{"compound": "Ag1 Ni1 O4 V1", "space_group": "Pnma", "method": "r²SCAN+U", "shear modulus of elasticity [GPa]": 42, "elastic modulus [GPa]": 114}
{"compound": "Pd8SiS", "space_group": "P-4", "method": "DFT-PBEsol", "shear modulus of elasticity [GPa]": 42, "elastic modulus [GPa]": 117}